First-principles data

| compound | method | work per unit area to separate the interface into two free surfaces [J m⁻²] | closest atomic contact across the interface [Å] | interfacial dipole energy [eV] |
|---|---|---|---|---|
| R-3m RbPrSe2(0001) on R-3m RbLaO2(0001) | r2SCAN+rVV10 | 0.955 | 2.68 | 0.358 |
| ZnSb2O6(100) [P42/mnm] covered by RbCl(100) [Fm-3m] | r2SCAN+rVV10 | 0.456 | 2.61 | -2.73 |